At the PET-OMat-S+D3(BJ) (machine-learned potential) level, a neutral vacancy on the Ga sublattice (V_Ga) (site 1 of 2) in In2Ga2AlP5 (#8) (30-atom cell, from the pure elements) shows a defect formation energy of 4.2 eV.
According to PBEsol, a neutral O interstitial in BAl3P2As2 (P3m1) (32-atom cell, from the pure elements) has a defect formation energy of -2.7 eV.